DFT results

We ran r²SCAN on the O-site N dopant in low-density a-InGaZnO4 (4.75 g/cc) (charge 0, with N bonded to Zn at 1.97 Å, Zn at 1.98 Å, Zn at 2.00 Å, In at 2.10 Å) (remark: a learned potential made the glass) and found that its Bader partial charge on that nitrogen is -1.24 e.
When N_O in amorphous In-Ga-Zn-O (In:Ga:Zn = 1:4:1) (q = 0, d(N–Ga) = 1.85, 1.86, 2.00 Å) is calculated with r²SCAN (remark: a learned potential made the glass), the Bader partial charge on that nitrogen is -1.14 e.
We ran r²SCAN on N_O in amorphous In-Ga-Zn-O (In:Ga:Zn = 2:2:1) (charge 0, with N bonded to Ga at 1.93 Å, In at 2.08 Å, In at 2.16 Å, Zn at 2.39 Å) (remark: a learned potential made the glass) and found that its Bader partial charge on that nitrogen is -1.17 e.
When the N-for-O substitution in amorphous In-Ga oxide with 1 In to every 1 Ga (in the 0 charge state, N bonding to Ga, Ga and In at 1.92, 1.96 and 2.17 Å, respectively) is calculated with r²SCAN (remark: a learned potential made the glass), the Bader partial charge on that nitrogen is -1.16 e.